Simulation summary

With r²SCAN+rVV10, we obtain for the 151Eu Mössbauer spectrum of Eu2TeBr2 (R-3m) an isomer shift against EuF3 (Eu) of -12.9 mm/s, a quadrupole coupling (Eu) of 3.81 mm/s, a field gradient Vzz (Eu) of 3.03 ×10²¹ V/m² and a field gradient's asymmetry (Eu) of 0.00.
Calculations on ZrTaW4 (F-43m) with DFT (r2SCAN) yield a states at the Fermi level of 0.42 per eV per atom.